Calculated properties

formula & symmetry & case & method & remark & result \\
\hline
NaLi5O6 & Cm & - & r²SCAN & - & avg. distance from Li to its 5 NNs 2.020 Å; avg. distance from Na to its 5 NNs 2.293 Å \\
CdHg$_2$ZnS$_4$ & #8 & under uniaxial strain of -1% in the [100] direction & PET-OMat-S (machine-learned potential) & - & V/N 24.8 Å^3/atom \\
Sn$_3$S$_2$Se$_4$ & #164 & - & PET-OMAD-S+D3(BJ) (machine-learned potential) & doubtful: it relaxed to a cell whose proportions differ from the given one's by over 8% & lowest optical-branch frequency at the BZ center (negative for an imaginary mode) 31.84 cm⁻¹ \\
Hf$_2$TiMnAl$_3$ & #183 & under uniaxial strain of -2% in the [11-20] direction & r2SCAN+rVV10 & doubtful & V/N 16.9 Å^3/atom \\